DFT results

compound & symmetry & case & theory & remark & surface energy [J/m²] & expt. \\
\hline
wurtzite InN & P6$_3$mc & (10-10) slab, slab thickness = 9.2 Å & PET-OMat-S (machine-learned potential) & - & 1.18 & - \\
TaTe4 & P4/mcc & (110) surface, 9.2 Å film & PBEsol & - & 0.23 & - \\
Pt2GeSi & Pmma & (100) surface, 7.5 Å film & WC & doubtful: it includes the strain energy of another functional's geometry & 0.98 & - \\
cubic Ni-Ag compound NiAg$_3$ & Pm-3m & (111) slab, slab thickness = 9.0 Å & EAM (force field) & - & 1.01 & - \\
orthorhombic Co$_2$P & - & (001) slab, slab thickness = 9.8 Å & PET-OMat-S (machine-learned potential) & - & 1.82 & - \\
c-BP & - & (110) slab, slab thickness = 11.2 Å & rev-vdW-DF2 & doubtful: it includes the strain energy of another functional's geometry & 2.24 & - \\
Mg3SSe2 & I-4m2 & (100) surface, 8.3 Å film & PBEsol & - & 0.53 & - \\
Mo & Im-3m & (110) surface, 15.7 Å film & PET-OMAD-S (machine-learned potential) & - & 2.99 & Mo (bcc, Im-3m): mean surface energy 2.2 J/m² \\
trigonal magnesium cadmium zinc sulfide (MgCd$_2$ZnS$_4$) & P3m1 & (11-20) slab, slab thickness = 10.0 Å & PW91 & doubtful: it includes the strain energy of another functional's geometry & 0.39 & - \\
rhombohedral Co-Ni compound CoNi & R-3m & (11-20) slab, slab thickness = 3.7 Å & PET-OMat-S (machine-learned potential) & - & 2.45 & - \\
tetragonal AgInSe$_2$ & - & (110) slab, slab thickness = 4.3 Å & PBEsol & - & 0.30 & - \\
monoclinic Co-Ni-Al compound CoNiAl$_2$ & P2$_1$ & (100) slab, slab thickness = 9.2 Å & PBE & - & 1.79 & - \\
tetragonal ordered In$_{0.2}$Al$_{0.8}$ & I4/mmm & (110) slab, slab thickness = 4.2 Å & PBE & - & 0.75 & - \\
trigonal ordered Ga$_{0.75}$Al$_{0.25}$As & P3m1 & (11-20) slab, slab thickness = 8.0 Å & LDA & doubtful: it includes the strain energy of another functional's geometry & 0.76 & - \\
monoclinic ordered CoSi$_{0.25}$Ge$_{0.75}$ & Cm & (010) slab, slab thickness = 7.3 Å & PBEsol & - & 1.91 & - \\
B1 PbS & - & (001) slab, slab thickness = 14.7 Å & PET-MAD-S 1.6 (machine-learned potential) & - & 0.27 & - \\